Calculated properties

Compound & Space group & Case & Method & Remark & Result \\
\hline
W5Mo & P-3m1 & - & HSE06 & - & volume 15.8 Å^3/atom \\
BeSe & P42/mnm & +2% uniaxial strain along [001] & PBEsol & - & softest optical mode frequency at q = 0 (negative if unstable) 36.08 1/cm; isotropic average of the lattice thermal conductivity tensor at 300 K 37.52 W m⁻¹ K⁻¹; phonon thermal conductivity κ_ph in the plane normal to c at 300 K 30.76 W m⁻¹ K⁻¹; lattice thermal conductivity κ_L along c at 300 K 51.05 W m⁻¹ K⁻¹; mean phonon thermal conductivity κ_ph at 300 K, excluding phonon-isotope scattering 49.55 W m⁻¹ K⁻¹ \\
InGaAl2N4 & I-42m & -1.2% biaxial strain in the (001) plane & PET-OMat-S (machine-learned potential) & - & volume 12.0 Å^3/atom \\
orthorhombic ZrPdAl2 intermetallic & Cmcm & - & LDA (VWN) & - & density of states N(E) averaged over approximately E_F ± 0.2 eV 0.441 states/eV per atom \\
HgSn4S5 & R-3m & on the lattice of PbSn4S5 & MACE-MPA-0 (machine-learned potential) & - & softest optical mode frequency at q = 0 (negative if unstable) -32.15 1/cm \\
Sn3Ge2 & Imm2 & at 0.5 GPa & GFN1-xTB (tight binding) & - & volume 29.2 Å^3/atom \\
orthorhombic chromium tetraboride (CrB4) & Immm & +0.8% uniaxial strain along [100] & r²SCAN & without LO-TO splitting & top zone-centre optical mode 956 1/cm \\
tetragonal molybdenum hydride Mo2H & I41/amd & - & PET-MAD-S 1.6 (machine-learned potential) & - & G_Hill 64.90 GPa; Young's modulus (Voigt–Reuss–Hill average) 176.2 GPa; C11 327.6 GPa; C12 146.2 GPa; C13 151.3 GPa; C33 299.7 GPa \\
Mg4ZnO5 & Immm & -3% biaxial strain in the (010) plane & HSE06 & - & calculated minimum direct energy gap 5.741 eV \\
tetragonal Ga4PAs3 & I-42m & - & r²SCAN & without LO-TO splitting & top zone-centre optical mode 351 1/cm \\
monoclinic scandium indium gallium nitride Sc2InGaN4 & P2/m & +2.4% biaxial strain in the (001) plane & DD-r2SCANH & - & calculated energy gap 2.52 eV \\
orthorhombic yttrium lutetium oxide YLuO3 & Pnma & +4.5% biaxial strain in the (001) plane, other dimensions held & PBEsol & - & softest optical mode frequency at q = 0 (negative if unstable) 28.75 1/cm; ⟨ε_∞⟩ 4.478; orientationally averaged refractive index in the long-wavelength limit 2.116 \\